r2SCAN+rVV10 gives I3 Sb1 Zn3 (Pm) a density of 5.00 g cm⁻³, a formation energy with respect to competing phases of 13 meV atom⁻¹ and a cohesion energy of 2.18 eV/atom.
r²SCAN gives Hf4InC3 (P63/mmc) a density of 11.93 g cm⁻³, a formation energy with respect to competing phases of 0 meV atom⁻¹, a cohesion energy of 7.31 eV/atom and a Fermi-level density of states of 0.19 per eV per atom.
r2SCAN+rVV10 gives ordered Mg0.2Zn0.8Te (I-4m2) a density of 5.27 g cm⁻³, a formation energy with respect to competing phases of 10 meV atom⁻¹ and a cohesion energy of 2.73 eV/atom.
r²SCAN predicts that Ga1 O4 Sc1 Zn1 (P2/m) has a density of 5.12 g cm⁻³, a formation energy with respect to competing phases of 30 meV atom⁻¹ and a cohesion energy of 5.40 eV/atom.
r²SCAN predicts that CeIr2Sn2 (P4/nmm) has a density of 11.71 g cm⁻³, a formation energy with respect to competing phases of 29 meV atom⁻¹, a cohesion energy of 5.58 eV/atom and a Fermi-level density of states of 0.54 per eV per atom.
r²SCAN gives La1 Ru1 Si1 (P4/nmm) a density of 6.86 g cm⁻³, a formation energy with respect to competing phases of -31 meV atom⁻¹ and a Fermi-level density of states of 0.73 per eV per atom.
r²SCAN gives Al1 Ba1 F5 (P2_12_12_1) a density of 4.59 g cm⁻³, a formation energy with respect to competing phases of -6 meV atom⁻¹ and a cohesion energy of 5.50 eV/atom. Experimentally, Al1 Ba1 F5 (P212121) has a density of 4.53 g/cm³ (α, orthorhombic, powder).
r²SCAN predicts that Nb3 Rh7 (C2/m) has a density of 11.22 g cm⁻³, a formation energy with respect to competing phases of 16 meV atom⁻¹, a cohesion energy of 6.28 eV/atom and a Fermi-level density of states of 0.69 per eV per atom.
r²SCAN predicts that KAsTeO6 (P312) has a density of 4.25 g cm⁻³, a formation energy with respect to competing phases of -67 meV atom⁻¹ and a cohesion energy of 3.97 eV/atom.
r2SCAN+rVV10 predicts that ordered Mg0.5Zn0.5S (Pna2_1) has a density of 3.06 g cm⁻³, a formation energy with respect to competing phases of 37 meV atom⁻¹ and a cohesion energy of 3.70 eV/atom.
r²SCAN gives Y4MgIr (F-43m) a density of 5.79 g cm⁻³, a formation energy with respect to competing phases of 1 meV atom⁻¹, a cohesion energy of 4.66 eV/atom and a Fermi-level density of states of 1.02 per eV per atom.
r2SCAN+rVV10 predicts that rock-salt CaTe has a density of 4.35 g cm⁻³, a formation energy with respect to competing phases of -998 meV atom⁻¹ and a cohesion energy of 4.29 eV/atom. In the lab, it shows a density of 4.33 g/cm³ (B1) and a cohesive energy of 662 kJ/mol, or 3.43 eV per atom (heats of formation).
r²SCAN predicts that Ag1 Lu1 Te2 (P3m1) has a density of 7.22 g cm⁻³, a formation energy with respect to competing phases of 28 meV atom⁻¹ and a cohesion energy of 3.92 eV/atom. In experiments on it, the density is 8.06 g/cm³ (trigonal, CuScS2 type, X-ray).
r²SCAN gives Fe1 Ga2 Pt5 (Cmmm) a density of 16.54 g cm⁻³, a formation energy with respect to competing phases of 16 meV atom⁻¹, a cohesion energy of 5.33 eV/atom and a Fermi-level density of states of 0.27 per eV per atom.
r2SCAN+U predicts that cubic Rb2KFeF6 has a density of 3.61 g cm⁻³ and a formation energy with respect to competing phases of -16 meV atom⁻¹.
r²SCAN gives In3 Ru1 Y4 (Im-3m) a density of 6.75 g cm⁻³, a formation energy with respect to competing phases of 90 meV atom⁻¹ and a Fermi-level density of states of 0.77 per eV per atom.
r2SCAN+rVV10 predicts that Bi1 La1 Sr1 (I4/mmm) has a density of 6.68 g cm⁻³, a formation energy with respect to competing phases of 13 meV atom⁻¹, a cohesion energy of 3.85 eV/atom and a Fermi-level density of states of 0.67 per eV per atom.
r²SCAN gives MoGe2 (Pnma) a density of 8.50 g cm⁻³, a formation energy with respect to competing phases of -75 meV atom⁻¹, a cohesion energy of 4.61 eV/atom and a Fermi-level density of states of 0.10 per eV per atom. In experiments on MoGe2 (β, MoSi2 type, I4/mmm), the density is 8.91 g/cm³ (calculated from X-ray cell).
r2SCAN+U predicts that Cu1 O3 Sr2 (Immm) has a density of 5.47 g cm⁻³ and a formation energy with respect to competing phases of -30 meV atom⁻¹.
r²SCAN gives orthorhombic ZnSiN2 (Pna2_1) a density of 4.91 g cm⁻³, a formation energy with respect to competing phases of -206 meV atom⁻¹ and a cohesion energy of 4.90 eV/atom.
rev-vdW-DF2 gives SrS3 (Aea2) a density of 3.12 g cm⁻³ and a formation energy with respect to competing phases of 22 meV atom⁻¹.
r²SCAN gives Ba3 O1 Te2 (Pnma) a density of 5.09 g cm⁻³, a formation energy with respect to competing phases of 40 meV atom⁻¹ and a cohesion energy of 4.57 eV/atom.
r2SCAN+U+rVV10 gives Ca2 O8 Ti3 (C2/m) a density of 3.67 g cm⁻³ and a formation energy with respect to competing phases of 18 meV atom⁻¹.
r²SCAN gives Hf1 Ir2 Mg1 (Fm-3m) a density of 15.31 g cm⁻³, a formation energy with respect to competing phases of -88 meV atom⁻¹, a cohesion energy of 6.51 eV/atom and a Fermi-level density of states of 0.05 per eV per atom.